compound; case; theory; remark; result
an adlayer of Cp on Ir(100); 1.86 nm² cell; RPBE//rev-vdW-DF2; not checked against measurements; "integral formation energy per adsorbate at 0.5 nm⁻², CH4(g)/H2(g) references 4.77 eV; integral formation energy per adsorbate at 1.1 nm⁻², CH4(g)/H2(g) references 4.83 eV; integral formation energy per adsorbate at 1.6 nm⁻², CH4(g)/H2(g) references 4.90 eV; integral formation energy per adsorbate at 2.1 nm⁻², CH4(g)/H2(g) references 4.97 eV; integral formation energy per adsorbate at 2.7 nm⁻², CH4(g)/H2(g) references 5.06 eV; integral formation energy per adsorbate at 3.2 nm⁻², CH4(g)/H2(g) references 5.66 eV"
atomic P adlayer on Al-terminated NiAl(100); slab cell with a surface area of 1.0 nm²; RPBE//rev-vdW-DF2; "not checked against measurements; at best metastable in rev-vdW-DF2"; integral formation energy per adsorbate at 16.1 nm⁻², PH3(g)/H2(g) references -0.12 eV
adlayer of RuCp on Al/Ru-terminated RuAl(110); slab cell with a surface area of 1.77 nm²; RPBE//rev-vdW-DF2; not checked against measurements; ΔEf per adsorbate at 3.9 nm^-2 vs. Ru(s), CH4(g), H2(g), mean 6.90 eV
an adlayer of atomic I on Al-terminated D023-ZrAl3(110); 1.47 nm² cell; rev-vdW-DF2; "not checked against measurements; the surface itself rearranges"; "mean formation energy per adsorbate at 6.1 per nm², against I2(g) -1.64 eV; mean formation energy per adsorbate at 6.8 per nm², against I2(g) -1.55 eV"
an adlayer of CH3O on Al-terminated Ni2Al3(10-11); 1.21 nm² cell; rev-vdW-DF2; "not checked against measurements; the surface itself rearranges; at best metastable in rev-vdW-DF2; the program warned about an electronic state; may be far too high, as forms that rebuild the surface were set aside"; adsorbate formation energy, averaged over all adsorbates at 12.4/nm², with respect to CH4(g), H2O(g) and H2(g) 0.19 eV
adlayer of dmap on Al/Cu-terminated θ-CuAl2(101); 1.41 nm² cell, dmap: 1-dimethylamino-2-propoxide; RPBE//rev-vdW-DF2; not checked against measurements; "mean energy of formation per adspecies at a surface density of 0.7 nm⁻², relative to CH4, H2O, NH3 and H2 gases 4.88 eV; mean energy of formation per adspecies at a surface density of 1.4 nm⁻², relative to CH4, H2O, NH3 and H2 gases 5.28 eV; mean energy of formation per adspecies at a surface density of 2.1 nm⁻², relative to CH4, H2O, NH3 and H2 gases 5.33 eV; mean energy of formation per adspecies at a surface density of 4.3 nm⁻², relative to CH4, H2O, NH3 and H2 gases 5.84 eV"
Si adatoms on Al/Cu-terminated η2-CuAl(001), axes b < c < a; slab cell with a surface area of 1.23 nm²; rev-vdW-DF2; "not checked against measurements; at best metastable in rev-vdW-DF2"; "integral formation energy per adsorbate at 16.2 nm⁻², SiH4(g)/H2(g) references 0.02 eV; integral formation energy per adsorbate at 17.0 nm⁻², SiH4(g)/H2(g) references 0.04 eV"
acac/Rh(100); 1.16 nm² cell, acac: acetylacetonate; r2SCAN+rVV10//rev-vdW-DF2; "not checked against measurements; a forced packing, past saturation"; adsorbate formation energy, averaged over all adsorbates at 5.2/nm², with respect to CH4(g), H2O(g) and H2(g) 5.69 eV
adlayer of MoCp on Si-terminated Mo5Si3(110); slab cell with a surface area of 1.68 nm²; optB88-vdW//rev-vdW-DF2; not checked against measurements; "ΔEf per adsorbate at 0.6 nm^-2 vs. Mo(s), CH4(g), H2(g), mean 4.18 eV; ΔEf per adsorbate at 1.2 nm^-2 vs. Mo(s), CH4(g), H2(g), mean 4.17 eV; ΔEf per adsorbate at 1.8 nm^-2 vs. Mo(s), CH4(g), H2(g), mean 4.23 eV; ΔEf per adsorbate at 2.4 nm^-2 vs. Mo(s), CH4(g), H2(g), mean 4.24 eV; ΔEf per adsorbate at 3.0 nm^-2 vs. Mo(s), CH4(g), H2(g), mean 4.39 eV; ΔEf per adsorbate at 3.6 nm^-2 vs. Mo(s), CH4(g), H2(g), mean 4.73 eV"